DFT results

| compound | case | theory | remark | result |
|---|---|---|---|---|
| GaN(10-10) whose top Ga and N atoms carry one OH and one H respectively, after Br has displaced 4.1 OH per nm² | A = 0.99 nm² per surface cell | r2SCAN+rVV10 | - | mean Bader charge before modification of surface Ga bonded to 1 Br of the added atoms 1.75 e; average Bader charge on surface Ga atoms with 1 added Br, after surface modification 1.61 e; mean d(Ga–N) of intact back bonds, pre-modification, surface Ga receiving 1 added Br 1.946 Å; final mean length of surviving Ga–N back bonds at surface Ga coordinated by 1 added Br 1.946 Å |
| surface formed by adsorbing 0.9 O per nm² on clean NiSi(010) (Miller indices in the Pnma cell whose shortest axis is b) | A = 1.13 nm² per surface cell | r2SCAN+rVV10 | a rebuilt layer, which a real surface needn't reach; the starting surface has a lower form | mean Bader charge before modification of surface Si bonded to 1 O of the added atoms 0.30 e; average Bader charge on surface Si atoms with 1 added O, after surface modification 1.17 e; mean d(Si–Ni) of intact back bonds, pre-modification, surface Si receiving 1 added O 2.386 Å; final mean length of surviving Si–Ni back bonds at surface Si coordinated by 1 added O 2.323 Å |
| H-saturated 4H-SiC(000-1) (one H on each topmost C) after 2.0 HF/nm² of adsorption | A = 0.98 nm² per surface cell | r2SCAN+rVV10 | a rebuilt layer, which a real surface needn't reach; on the hexagonally stacked one of this polytype's two terraces | mean Bader charge before modification of surface C bonded to 1 H of the added atoms -2.89 e; average Bader charge on surface C atoms with 1 added H, after surface modification -2.16 e; mean d(C–Si) of intact back bonds, pre-modification, surface C receiving 1 added H 1.884 Å; final mean length of surviving C–Si back bonds at surface C coordinated by 1 added H 1.866 Å |
| initially bare tetragonal SrTiO3(001), TiO2-ended, after replacing 2.5 O per nm² by S | 1.21 nm² cell | r2SCAN+rVV10 | a rebuilt layer, which a real surface needn't reach | mean Bader charge before modification of surface Sr bonded to 1 S of the added atoms 1.62 e; average Bader charge on surface Sr atoms with 1 added S, after surface modification 1.60 e; mean d(Sr–O) of intact back bonds, pre-modification, surface Sr receiving 1 added S 2.700 Å; final mean length of surviving Sr–O back bonds at surface Sr coordinated by 1 added S 2.707 Å |